DFT results

With HSE06 with r2SCAN's spin-orbit shift, we obtain for a bilayer with WSeTe on top of WSi<sub>2</sub>N<sub>4</sub> a theoretical bandgap of WSi<sub>2</sub>N<sub>4</sub> of 2.730 eV and a theoretical bandgap of WSeTe of 1.493 eV. With HSE06, we obtain for substitutional Al on Ge or Si sites at the Si<sub>0.75</sub>Ge<sub>0.25</sub>/Si(110) interface (at a coverage of 1.19 × 10¹⁴ atoms cm⁻²) (remark: the alloy is an ordered stand-in) a solute segregation energy ΔE<sub>seg</sub> referenced to a bulk-like site in Si of -0.16 eV, a segregation energy from bulk Si<sub>0.75</sub>Ge<sub>0.25</sub> of 0.02 eV and a partition energy ΔE<sub>part</sub> (Si<sub>0.75</sub>Ge<sub>0.25</sub> − Si) of -0.18 eV. Calculations on ReB2 on Si(110) with r2SCAN yield an interfacial energy γ of 2.08 J/m². Calculations on I4/mmm La2O2Te(103) on P-3m1 CaMg2Sb2(0001) with r2SCAN+rVV10 yield an interface separation energy of 0.95 J/m², a shortest interatomic distance across the interface of 2.01 Å and an interface dipole potential step ΔV of -0.68 eV.